Calculated properties

When Fe8Rh3Pd (space group P4/nmm) is calculated with r²SCAN, the formation energy from the elements is -0.17 eV/atom.

We ran r²SCAN on cesium potassium cobalt hydride (CsKCoH3) (space group P3m1) and found that its formation energy from the elements is -0.15 eV/atom.

When chromium tin sulfide (Cr2Sn2S5) (space group P2/c) is calculated with HSE06+D3, the formation energy from the elements is -0.85 eV/atom.

We ran r²SCAN on HfCrSn2 intermetallic (space group Cmcm) and found that its formation energy from the elements is 0.02 eV/atom.